Computed values

Compound  Space group  Functional  net spin moment [μ_B/atom]
Nb3Te4  No. 176  r²SCAN  0.0
La4Ni3Pt  No. 25  r²SCAN  0.0
LaCr4C4  No. 87  r²SCAN  0.0
LiRh4InGa4  No. 83  r2SCAN+rVV10  0.0
Ni2GaSi  No. 123  r²SCAN  0.0
MgHfO3  No. 33  r²SCAN  0.0
Cu23O12  No. 164  r²SCAN  0.0
Cs2NaYH3F3  No. 160  r²SCAN  0.0
Li6Pt2Cu  No. 166  r²SCAN  0.0
MgZnBe2Te4  No. 82  r²SCAN  0.0
FeTi4Sn3O16  No. 65  r2SCAN+U  0.0
Pb2Hf5N4  No. 164  r2SCAN+rVV10  0.0